{"formula": "Zn2CuGaSe4", "sg": "Fmm2", "xc": "HSE06 hybrid DFT", "threshold energy for strong absorption (10 per micrometer) [eV]": 3.043, "reflectivity R(λ = 589 nm) [%]": 24.20, "optical constant n at 589 nm": 2.934, "extinction coefficient κ (λ = 589 nm)": 0.092, "optical constant n at 193 nm": 2.853, "extinction coefficient κ (λ = 193 nm)": 1.579}
{"formula": "ZrSnSi2O8", "sg": "I-4", "case": "+3% biaxial strain in the (001) plane", "xc": "HSE06 hybrid DFT", "threshold energy for strong absorption (10 per micrometer) [eV]": 4.999, "reflectivity R(λ = 589 nm) [%]": 10.89, "optical constant n at 589 nm": 1.985, "extinction coefficient κ (λ = 589 nm)": 0.000, "optical constant n at 193 nm": 2.176, "extinction coefficient κ (λ = 193 nm)": 0.418}
{"formula": "lead sulfide (PbS)", "sg": "Cmcm", "case": "at 8 GPa", "xc": "rev-vdW-DF2", "threshold energy for strong absorption (10 per micrometer) [eV]": 1.569, "reflectivity R(λ = 589 nm) [%]": 50.42, "optical constant n at 589 nm": 5.289, "extinction coefficient κ (λ = 589 nm)": 1.765, "optical constant n at 193 nm": 1.060, "extinction coefficient κ (λ = 193 nm)": 2.202, "experiment": "PbS (Fm-3m) at ambient pressure: refractive index 3.88 (at 413.3 nm)"}
{"formula": "La2PbI2", "sg": "R-3m", "case": "+0.5% biaxial strain in the (001) plane", "xc": "rev-vdW-DF2", "threshold energy for strong absorption (10 per micrometer) [eV]": 0.570, "reflectivity R(λ = 589 nm) [%]": 28.28, "optical constant n at 589 nm": 2.482, "extinction coefficient κ (λ = 589 nm)": 1.311, "optical constant n at 193 nm": 1.059, "extinction coefficient κ (λ = 193 nm)": 1.812}